Computed values

* Au3InGaSb(100) surface (P21/m, No. 11), 7.7 Å thick: hybrid DFT (HSE06) calculated VBM–CBM gap 0.0 eV
* Y2FeNiGe4 (Amm2), (010) surface, 6.1 Å film: DFT (PBEsol) (remark: doubtful) calculated VBM–CBM gap 0.0 eV